Calculated properties

[HSE06 hybrid DFT] In3PAs2 (P3m1), (11-20) facet, slab thickness = 8.6 Å: ionization energy = 5.42 eV
[TPSS] zinc-blende InN, (110) facet, slab thickness = 16.1 Å: ionization energy = 5.04 eV
[HSE06 hybrid DFT] In6TeS5, nanosheet (remark: doubtful): ionization energy = 6.50 eV
[PBE0@PBE] K3P (P6_3/mmc), (0001) facet, slab thickness = 15.2 Å: ionization energy = 2.92 eV
[DFT-LDA] ScGe2SbSe5 (P3m1), sheet, 1 layer (remark: doubtful): ionization energy = 6.40 eV
[r2SCAN meta-GGA] NaMgF3 (Pnma), (100) surface, 11.0 Å film: ionization energy = 8.52 eV
[DFT-LDA] Zn2SeTe (R3m), (11-20) facet, slab thickness = 8.3 Å: ionization energy = 5.66 eV
[PBE0@PBE] α-cristobalite SiO2 (P4_12_12), (100) facet, slab thickness = 10.1 Å: ionization energy = 8.50 eV [experimental value: SiO2 (amorphous): ionisation energy 9.4 eV]
[DFT (PBE)] Ca2NI (R-3m), (11-20) facet, slab thickness = 7.5 Å: ionization energy = 3.43 eV
[DFT (PBEsol)] rock-salt ZnO (Fm-3m), (001) facet, slab thickness = 12.8 Å: ionization energy = 5.18 eV [experimental value: ZnO (P63mc): ionisation energy 7.92 eV]
[DFT (PBE)] SnSeS (Imma), (110) facet, slab thickness = 5.3 Å: ionization energy = 5.64 eV
[DFT-LDA] Mo2S3Se (Cm), nanosheet, number of layers: 1 (remark: doubtful): ionization energy = 6.08 eV
[r2SCAN meta-GGA] Mg4PBr5 (P-62m), (10-10) facet, slab thickness = 20.4 Å: ionization energy = 5.67 eV
[DFT (PBEsol)] La4N2Se3 (Pnnm), (100) facet, slab thickness = 10.8 Å: ionization energy = 4.25 eV
[r2SCAN+D4] H5As3O10 (P-1), nanosheet, number of layers: 1: ionization energy = 8.16 eV
[rev-vdW-DF2] In2Sb6Se6Te5S, nanosheet: ionization energy = 5.42 eV
[r2SCAN meta-GGA] beta-GaSe, nanosheet, 4-layer stack: ionization energy = 5.50 eV [experimental value: GaSe (phase not stated): ionisation energy 5.4 eV]
[DFT (PBEsol)] AlInCu2O4 (P-3m1), (11-20) facet, slab thickness = 7.7 Å: ionization energy = 4.57 eV
[HSE06@PBE] defect stannite In2ZnSe4 (I-42m), (101) facet, slab thickness = 10.5 Å: ionization energy = 6.39 eV
[r2SCAN+D3(BJ)] AlAs, (110) facet, slab thickness = 6.0 Å: ionization energy = 5.61 eV [experimental value: AlAs (F-43m): ionisation energy 6 eV]
[DFT (PBEsol)] InSb, (110) film, about 11 Å thick, with Bi for the outermost Sb: ionization energy = 4.19 eV
[HSE06+D3(BJ)] ilmenite-type NaNbO3 (R-3), (10-11) surface, 17.9 Å film: ionization energy = 7.62 eV
[DFT (PBE)] AlScPAs (Pmn2_1), (100) facet, slab thickness = 6.1 Å: ionization energy = 4.72 eV
[HSE06 hybrid DFT] Ga2SeS, sheet (remark: doubtful): ionization energy = 6.03 eV
[DFT (PBEsol)] Sb2O3 (Pccn), (001) facet, slab thickness = 8.1 Å: ionization energy = 5.75 eV
[DFT (PBE)] monoclinic ZrO2 (P21/c), (010) surface, 5.2 Å film: ionization energy = 3.87 eV
[DFT (PBEsol)] BaSrHf2O6 (I-42m), (100) surface, 8.7 Å film: ionization energy = 5.84 eV
[DFT (PBE)] ZrSiC2 (P3m1), (11-20) facet, slab thickness = 6.6 Å (remark: doubtful: the cells may differ in a second way, such as a distortion that only some of them made, so their differences needn't come from the stated change): ionization energy = 3.66 eV
[HSE06@PBE] Ge-III, (001) facet, H-capped slab of thickness 3.6 Å: ionization energy = 6.21 eV
[LDA+SOC] MoSSe (P-3m1), nanosheet, 4-layer stack: ionization energy = 5.53 eV
[DFT (PBE)] Al2GaAs3 (Imm2), (010) facet, slab thickness = 12.1 Å: ionization energy = 5.14 eV
[HSE06@PBE] BN (P-6m2), sheet, 3 layers: ionization energy = 6.59 eV